DFT results

HSEsol gives AgPdCuSn (I-4m2) a calculated Eg of 0.00 eV.

B3LYP predicts that In3Al2As3P2 (Cm) has a calculated Eg of 1.88 eV.

HSE06 gives Sr2ThLi2Te5 (C2/m) a calculated Eg of 1.38 eV.

optB86b-vdW gives Ga3Sb3Te4Se2 (P-1) a calculated Eg of 0.00 eV.

r²SCAN+D3(BJ) gives H4SnP2F2 (C2/m) a calculated Eg of 1.61 eV.

LDA gives TlTeH (P-1) (-0.8% biaxial strain in the (100) plane) a calculated Eg of 0.00 eV.

HSE06 gives zinc metagermanate ilmenite (ε_biax = +3% in the (11-20) plane, all other strains zero) a calculated Eg of 3.89 eV.

PBEsol gives Al3GaC2O2 (Fmm2) (-0.8% [010] uniaxial strain) a calculated Eg of 0.86 eV.

DD-r²SCANH predicts that Ag3SeF (R3) (keeping the Ag3SF lattice) has a calculated Eg of 1.42 eV.

LDA (VWN) predicts that SrNi2Si2 (I4/mmm) (biaxially strained by -1.2% in the (001) plane) has a calculated Eg of 0.00 eV.

HSE06 predicts that Ra2YAsO6 (Fm-3m) has a calculated Eg of 5.05 eV.

WC gives Al6P2AsSb3 (P3m1) a calculated Eg of 0.25 eV.